- cubic perovskite BaMoO3 (space group Pm-3m): HSEsol calculated energy band gap 0.00 eV
- LiCa4P3N6 (space group Im-3m), constrained to the LiCa4B3N6 lattice: HSE06 hybrid DFT calculated energy band gap 0.00 eV
- TiNbCo4Al2 (space group Pmm2): HSE06 hybrid DFT calculated energy band gap 0.00 eV
- Mg2ZrO4 (space group Pbam): M06 calculated energy band gap 6.30 eV